First-principles data

Al4SnC2Se (space group P-6m2); PET-OMat-S (machine-learned potential); VRH shear modulus G 56.23 GPa; aggregate Young's modulus Y (VRH) 145.9 GPa; C11 262.9 GPa; C12 80.19 GPa; C13 30.69 GPa; C33 274.8 GPa
Zr3Ga4 (space group Immm); GGA-PBEsol; average DOS within approximately ±0.2 eV of the Fermi level 0.457 states/eV per atom
InB3NP3 (space group Pm, no. 6); optB88-vdW; average DOS within approximately ±0.2 eV of the Fermi level 0.204 states/eV per atom
MoSiGe (space group P3212, no. 153), +1.5% biaxial strain in the (11-20) plane; HSE; calculated VBM–CBM gap 0.5 eV
Hf3Ni4 (space group I4/mmm, no. 139); MACE-MPA-0 (machine-learned potential); VRH shear modulus G 56.55 GPa; aggregate Young's modulus Y (VRH) 147.5 GPa; C11 180.4 GPa; C12 99.84 GPa; C13 97.71 GPa; C33 178.6 GPa
TiMo3N4 (space group P2/m); GGA-PBEsol; average DOS within approximately ±0.2 eV of the Fermi level 0.428 states/eV per atom
isoferroplatinum (FePt3); LDA (remark: not the ground state); net magnetization 1.0 μB per atom; vs expt.: FePt3 (disordered fcc, Fm-3m): saturation moment per atom = 1 μB (disordered by cold working, low temperature)
Zr6Co4AgAu (space group I4/mmm); PET-MAD-S 1.6 (machine-learned potential); cell volume per atom 17 Å³ per atom
Pd4AuAgSn4 (space group Pm, no. 6); GGA-PBEsol; cell volume per atom 19 Å³ per atom
Ti2TaSn (space group P42/mmc, no. 131); r²SCAN+rVV10; formation energy per atom -0.2 eV atom⁻¹
Ca4Ni4Si3Ge (space group R3), +4.5% biaxial strain in the (0001) plane; HSE; cell volume per atom 20 Å³ per atom
Co5CuTi6 (space group Cmmm, no. 65), -2% biaxial strain in the (100) plane; PBEsol+DMFT; calculated VBM–CBM gap 0.0 eV
Tm3PbB (space group Pm-3m, no. 221); GGA-PBEsol; average DOS within approximately ±0.2 eV of the Fermi level 4.989 states/eV per atom; spin polarisation near the Fermi level -84.63 %; highest spin magnetic moment among all atomic sites 1.450 μ_B
Ti2MnFePt2Al2 (space group P-4m2); MACE-MPA-0 (machine-learned potential); VRH shear modulus G 60.51 GPa; aggregate Young's modulus Y (VRH) 162.1 GPa; C11 282.8 GPa; C12 79.04 GPa; C13 149.5 GPa; C33 194.2 GPa
Na2TlPTe4 (space group I-42m); MS2; formation energy per atom -0.4 eV atom⁻¹
ordered InP0.4As0.4Sb0.2 (space group C2, no. 5); HSE; calculated lowest direct band-gap energy E_dir 0.654 eV
hexagonal zirconium ruthenium phosphide, +1% biaxial strain in the (11-20) plane, other dimensions held; PET-OMAD-S (machine-learned potential); ΔE vs. the undeformed cell 4.175 meV per atom; mean in-plane normal stress in the tension-positive convention 4.421 GPa
HfV3Ga2C2 (space group P3m1, no. 156); GAM (remark: doubtful: it includes the strain energy of another functional's geometry); formation energy per atom -0.3 eV atom⁻¹
TiInF6 (space group R-3, no. 148); GGA-PBEsol; cell length c 14.13 angstrom; density ρ 3.976 g/cm^3; mean nearest-neighbour distance 1.970 angstrom
AlAuB4 (space group P6/mmm); GGA-PBEsol (remark: without LO-TO splitting); highest optical phonon frequency at Γ 925 cm⁻¹
CdCoSe2 (space group P-4m2, no. 115); HSE (remark: not the ground state); electron effective mass 0.80 m_e
TlFeCl6 (space group R-3), spins 120° spiral; HSE; highest spin magnetic moment among all atomic sites 4.071 μ_B; relative energy ΔE (FM start = 0) -8.521 meV per Fe atom
Cr2Pt2AgAu3 (space group Fmmm, no. 69); MACE-MPA-0 (machine-learned potential); formation energy per atom 0.0 eV atom⁻¹
In4BSb5 (space group R-3m, no. 166); HSE; cell volume per atom 25 Å³ per atom